First-principles data

At the TM level, ScZrSnC (space group P-6m2) shows an electronic density of states near the Fermi level (within about 0.4 eV) of 0.360 states/eV per atom.
At the optB88-vdW level, neutral Pt on the Pd site (Pt_Pd) in tetragonal PtPdAgGa (space group P4mm, no. 99) (supercell of 32 atoms) shows an electronic density of states near the Fermi level (within about 0.4 eV) of 0.262 states/eV per atom.
According to GGA-PBEsol, rhombohedral IrPd3Al4 (space group R3, no. 146) has an electronic density of states near the Fermi level (within about 0.4 eV) of 0.387 states/eV per atom.
At the r²SCAN level, Al substituting for Ni (Al_Ni) in monoclinic Hf2TiNi2 (space group C2/m, no. 12) (1 out of 14) shows a unit-cell parameter a of 6.620 Å, a unit-cell parameter b of 8.609 Å, a unit cell dimension c of 3.379 Å, a mean dopant–neighbour distance over the 7 closest atoms of 2.714 Å and a ΔV_atom/V_atom of 1.206 %.
At the GGA-PBEsol level, Te substituting for Br (Te_Br) in a sheet of Sr2SeBr2 (1 out of 14) shows a total spin moment per cell of 1 μB and a max. atomic spin moment ms of 0.600 μB.
According to GGA-PBEsol, the (10-10) surface of Sr2Cu3Al6 (space group P-62m) (13.4 Å film) has a computed electronic band gap of 0.0 eV.
At the HSE level, N substituting for C (N_C) in orthorhombic TiV2C2 (space group Immm, no. 71) (x_N = 25%) shows an electronic density of states near the Fermi level (within about 0.4 eV) of 0.287 states/eV per atom.
At the HSE level, rhombohedral InAl2P3 (space group R3, no. 146) shows a computed largest eigenvalue gap in the neighborhood of the Fermi level of 2.458 eV and a computed highest occupied to lowest unoccupied eigenvalue gap of 2.458 eV.
According to LDA, FeCoPt3Ni4 (space group Cm) has an electronic density of states near the Fermi level (within about 0.4 eV) of 1.275 states/eV per atom, a spin polarization P close to the Fermi level of -35.72 % and a max. atomic spin moment ms of 2.763 μB.
At the r²SCAN+SOC level, tetragonal Pt2CuZn (space group P4/mmm, no. 123) (remark: doubtful: the average over energy may be far from the value at the Fermi level itself, and can even change the other way) shows an electronic density of states near the Fermi level (within about 0.4 eV) of 0.513 states/eV per atom.
According to r²SCAN, Pt substituting for Cu (Pt_Cu) (site 2 of 2) in famatinite-type Cu3SbSe4 (1 out of 12) has an electronic density of states near the Fermi level (within about 0.4 eV) of 0.403 states/eV per atom.
According to r²SCAN, CsCrTe2 (space group R-3m) has a computed electronic band gap of 0.6 eV.
According to r²SCAN, the tetragonal Zr5Fe4Rh(1 1 0) surface (space group P4/mmm, no. 123) (film thickness 4.5 Å) has a work function of 3.7 eV.
At the r²SCAN level, orthorhombic RhAsS (space group Pca21, no. 29) shows a computed electronic band gap of 1.4 eV. As measured, RhAsS (phase not stated) has a band gap of 1.2 eV.
At the PET-MAD-S 1.6 (machine-learned potential) level, Cu substituting for Zn in Au3Ag2Zn2 (space group C2/m) (1 in 8) shows a substitutional energy of 0.4 eV.
According to r²SCAN+SOC, a neutral W vacancy in TiVWSi6 (space group P2) (36-atom cell) has an electronic density of states near the Fermi level (within about 0.4 eV) of 0.333 states/eV per atom.
At the HSE level, a neutral Si vacancy defect (Vac_Si) (next to 4 Ge, 1 Mo, 1 Si and 4 W) in tetragonal WMoGeSi3 (space group P4/mmm, no. 123) (supercell of 48 atoms) shows an electronic density of states near the Fermi level (within about 0.4 eV) of 0.215 states/eV per atom.
According to LDA, Ni2Si (space group Fm-3m) (remark: doubtful: it includes the strain energy of another functional's geometry) has a ΔHf of -0.4 eV per atom. When Ni2Si (orthorhombic, Pnma) is measured, the formation enthalpy is -34.1 kcal/mol, or -0.493 eV/atom (298 K).
According to r²SCAN, Mg substituting for Sn (Mg_Sn) in pyrite-type SnO2 (space group Pa-3, no. 205) (1 out of 16) (remark: doubtful) has a substitutional energy of 2.0 eV.
According to GGA-PBEsol, In4AlP4Sb (space group I-4m2) has a C33 of 87.71 GPa, a C44 of 37.47 GPa, a Poisson's ratio from the Hill-averaged bulk and shear moduli of 0.297, a Vickers hardness (empirical model) of 4.550 GPa, an isotropic aggregate VP of 4.714 km/s and a transverse acoustic velocity vT in polycrystalline form of 2.534 km/s.
At the HSE level, the orthorhombic CsAlH2(1 0 0) surface (space group Cmcm, no. 63) (film thickness 8.9 Å) shows a surface energy of 0.3 J/m2.
According to HSE, the monoclinic IrSbAs(0 0 1) surface (space group P21/c, no. 14) (film thickness 14.7 Å) has a work function of 4.7 eV.
According to vdW-DF3-opt2, ZrPtGa2 (space group Pnma) has an electronic density of states near the Fermi level (within about 0.4 eV) of 0.263 states/eV per atom.
According to HSE, CaMg5La4 (space group P4/mmm) (remark: doubtful: it includes the strain energy of another functional's geometry) has a ΔHf of -0.1 eV per atom.
At the SevenNet-0 (machine-learned potential) level, monoclinic AlInGa10P8As4 (space group Cm, no. 8) shows a volume per atom of 22 Å³/atom.
According to r²SCAN, Co substituting for Mn (Co_Mn) in cubic TiMnRuSn (space group F-43m, no. 216) (1 out of 8) has an electronic density of states near the Fermi level (within about 0.4 eV) of 0.578 states/eV per atom, a spin polarization P close to the Fermi level of -63.64 %, a total spin moment per cell of 8.519 μB and a max. atomic spin moment ms of 3.607 μB.
At the LDA level, orthorhombic Na3AsS4 (space group Pmn21, no. 31) (remark: doubtful) shows a mh* (harmonic average over directions) of 2.650 m_e.
At the MS-PBEl level, tetragonal Nb5TaGe4 (space group P4/m, no. 83) (remark: doubtful: it includes the strain energy of another functional's geometry) shows a ΔHf of -0.5 eV per atom.
According to HSE, a film, in (101) orientation, of Ag6Al (roughly 9 Å in thickness, a {771} face of the cubic parent, outermost silver substituted with gold) has a computed electronic band gap of 0.0 eV.
At the HSE level, the orthorhombic BiMnO3(0 0 1) surface (space group Pnma, no. 62) (film thickness 8.1 Å) (remark: doubtful) shows an EA of 4.1 eV.
According to SevenNet-0 (machine-learned potential), monoclinic SrY2F8 (space group C2, no. 5) has a volume per atom of 13 Å³/atom.
At the GGA-PBEsol level, hexagonal MgIn2 (space group P-62m, no. 189) shows a ΔHf of 0.0 eV per atom.